DFT results

| Crystal | System | Functional | Remark | Formation energy (against H2(g)) [eV] |
|---|---|---|---|---|
| H adatom on the Ir(111) surface with an initial CH₃C areal density of 5.0 nm⁻² | 1.61 nm² surface supercell | r2SCAN+rVV10//rev-vdW-DF2 | the same calculation in rev-vdW-DF2 missed its lab check on clean surfaces | -0.56 |